Calculated properties

| crystal | space group | theory | hole effective mass at 13° from [101] [m0] | hole effective mass along the b axis [m0] | hole effective mass at 8° from [10$\bar{1}$] [m0] |
|---|---|---|---|---|---|
| MnS$_4$SiTl$_2$ | No. 15 | r²SCAN+rVV10 | 2.9 | 4.3 | 5.6 |